Simulation summary

PtMnO2 [R-3m] | r²SCAN | mean density of states in a window of roughly ±0.2 eV centred on EF 0.449 states/eV per atom | DOS spin polarization near EF 72.96 % | max. atomic spin moment ms 3.814 μ_B